Calculated properties

compound  space group  experimental value  functional  E_f [eV/atom]
Na2O2  P6/m  Na2O2 (P-62m): formation enthalpy = -504.6 kJ/mol (298 K)  r²SCAN+rVV10  -1.1
CaAl2S4  No. 82  -  r2SCAN  -1.6
ScIrH  No. 51  -  r2SCAN  -0.8
KYCdTe3  P63mc  -  r²SCAN+rVV10  -1.3
GaSeBr  No. 186  -  HSE06+D3  -0.8
Rb2Cu2TiS4  P42/mcm  -  r²SCAN+rVV10  -1.2
Sc2GaO3(BO3)  No. 11  -  PBEsol  -2.9
K2PtHg  No. 225  -  LDA  0.1
PdSi3As4  I-42m  -  r2SCAN  -0.1
LiInSnSe4  No. 82  -  r²SCAN+rVV10  -0.7
TlYO2  No. 194  -  HSE06  -2.4
orthorhombic polyethylene (CH2)  -  -  r2SCAN  -0.2
Ce3Nd2O9  No. 119  -  r2SCAN  -3.6
CdGa2Se4  No. 166  -  r²SCAN+D4  -0.7
W(BO3)2  P-3  -  r²SCAN+rVV10  -2.4
As2Te2Se  No. 166  -  rev-vdW-DF2  -0.1